Simulation summary

## tetragonal Ag2B (P42/mnm)
PET-MAD-S 1.6 (machine-learned potential) results
volume: 15.4 Å³ per atom

## tetragonal O9SnSr3Ti2 (P4/mmm)
MACE-MPA-0 (machine-learned potential) results
lowest optical phonon at the zone centre (negative if imaginary): -166.8 cm⁻¹

## ordered MoS1.5Se0.5, nanosheet, +1.5% uniaxial strain along the shortest lattice vector, other dimensions fixed
GFN1-xTB (tight binding) results
electron effective mass: 0.54 electron masses

## MgGeN2 (R3m), +1% biaxial strain in the (0001) plane
PBE results
remark: without LO-TO splitting
highest zone-center phonon: 787 cm⁻¹

## orthorhombic GeRhSi2V3 (Pnma)
PBE results
lattice constant a: 11.35 Å
lattice constant b: 3.390 Å
lattice constant c: 10.22 Å

## orthorhombic CuLaO3Rb (Imm2), external pressure of 2 GPa
PBEsol results
lattice constant a: 3.625 Å
lattice constant b: 4.024 Å
lattice constant c: 12.27 Å
density: 6.232 g/cm³
mean distance to the nearest neighbour: 2.096 Å

## tetragonal lead(II) titanate, -3.6% biaxial strain in (110), no Poisson relaxation
vdW-DF-cx results
calculated band gap: 1.71 eV

## trigonal ordered K0.5Na0.5Cl (P-3m1), (0001)-plane biaxial strain: -0.75%
PBE0 results
calculated band gap: 7.01 eV

## TiGe (P63/mmc)
PW91 results
density of states within about 0.2 eV of the Fermi level: 0.313 states/eV per atom
mean Fermi velocity: 3.123 10⁵ m/s

## Mn6GaSn (P-6m2), spins alternating (0001) planes
vdW-DF results
remark: doubtful: it includes the strain energy of another functional's geometry
energy relative to the ferromagnetic start: -95.78 meV per Mn atom

## HfSe2 (hafnium(IV) selenide), nanosheet
LDA (VWN) results
calculated band gap: 0.51 eV

## SnSiGe2 (P3m1), +1.6% biaxial strain in the (0001) plane, other dimensions held
PBE results
energy relative to the unstrained cell: 5.313 meV/atom
mean in-plane stress, positive in tension: 2.055 GPa

## orthorhombic CoFe2Ni (Pmmm)
PW91 results
density of states within about 0.2 eV of the Fermi level: 0.927 states/eV per atom
mean Fermi velocity: 3.129 10⁵ m/s
spin polarisation near the Fermi level: -60.04 %
largest spin moment on one atom: 2.560 μB

## BNbO4 (I41/amd), +1.5% shear strain between [110] and [001]
PBEsol results
electron effective mass: 5.49 electron masses

## tetragonal DyNi9P2 (I41/amd)
PBE results
volume: 12.0 Å³ per atom

## trigonal ordered In0.5Ga0.25Al0.25N (P3m1), P3m1 atomic arrangement with 30% mixed pairs
PBE results
energy relative to the P3m1 order with 40% unlike pairs: 1.900 meV/atom